With r2SCAN, we obtain for cubic RhPdCuSb (space group No. 216) a L* (CIELAB colour) of 72, a color coordinate a* of 4, a b* coordinate in CIELAB colour space of 10 and a C* value in CIELAB color space of 11.
Calculations on Ni2BiS (space group I-42d) with r2SCAN yield a L* (CIELAB colour) of 79, a color coordinate a* of 1, a b* coordinate in CIELAB colour space of 2 and a C* value in CIELAB color space of 3.
With r2SCAN, we obtain for orthorhombic CaCoSi3 (space group No. 65) a L* (CIELAB colour) of 67, a color coordinate a* of 3, a b* coordinate in CIELAB colour space of -7 and a C* value in CIELAB color space of 8.
With r2SCAN, we obtain for BaNi2Al (space group Pmmn) a L* (CIELAB colour) of 78, a color coordinate a* of -2, a b* coordinate in CIELAB colour space of 1 and a C* value in CIELAB color space of 2.
With r2SCAN, we obtain for La6Ir2In (space group C2/m) a L* (CIELAB colour) of 79, a color coordinate a* of 1, a b* coordinate in CIELAB colour space of 3 and a C* value in CIELAB color space of 3.
With r2SCAN, we obtain for tetragonal GdPd2Ge2 (space group No. 139) a L* (CIELAB colour) of 74, a color coordinate a* of 3, a b* coordinate in CIELAB colour space of 10 and a C* value in CIELAB color space of 10.
With r2SCAN, we obtain for tetragonal NdCr2Si2 (space group No. 139) a L* (CIELAB colour) of 77, a color coordinate a* of 1, a b* coordinate in CIELAB colour space of 6 and a C* value in CIELAB color space of 6.
With r2SCAN, we obtain for tetragonal ordered Hf0.25Zr0.75Zn (space group No. 123) a L* (CIELAB colour) of 80, a color coordinate a* of -3, a b* coordinate in CIELAB colour space of 3 and a C* value in CIELAB color space of 4.
With r2SCAN, we obtain for hexagonal MnNiSi (space group No. 189) a L* (CIELAB colour) of 74, a color coordinate a* of 1, a b* coordinate in CIELAB colour space of -2 and a C* value in CIELAB color space of 2.
Calculations on tetragonal RuAuAl2 (space group No. 123) with r2SCAN yield a L* (CIELAB colour) of 75, a color coordinate a* of 3, a b* coordinate in CIELAB colour space of 13 and a C* value in CIELAB color space of 14.
With r2SCAN, we obtain for monoclinic Y2Zn3Al (space group No. 8) a L* (CIELAB colour) of 76, a color coordinate a* of 3, a b* coordinate in CIELAB colour space of 6 and a C* value in CIELAB color space of 6.
Calculations on orthorhombic HfIrPtCu (space group No. 47) with r2SCAN yield a L* (CIELAB colour) of 81, a color coordinate a* of 0.00, a b* coordinate in CIELAB colour space of -1 and a C* value in CIELAB color space of 1.
Calculations on Mg4NiGa (space group C2/c) with r2SCAN yield a L* (CIELAB colour) of 87, a color coordinate a* of 1, a b* coordinate in CIELAB colour space of -1 and a C* value in CIELAB color space of 1.
With r2SCAN, we obtain for monoclinic TaW2 (space group No. 12) a L* (CIELAB colour) of 78, a color coordinate a* of 2, a b* coordinate in CIELAB colour space of 2 and a C* value in CIELAB color space of 3.
Calculations on orthorhombic La2Au3Ge (space group No. 69) with r2SCAN yield a L* (CIELAB colour) of 75, a color coordinate a* of -2, a b* coordinate in CIELAB colour space of 8 and a C* value in CIELAB color space of 8.
With r2SCAN, we obtain for tetragonal Ni2RhPt (space group No. 119) a L* (CIELAB colour) of 88, a color coordinate a* of -1, a b* coordinate in CIELAB colour space of 5 and a C* value in CIELAB color space of 5.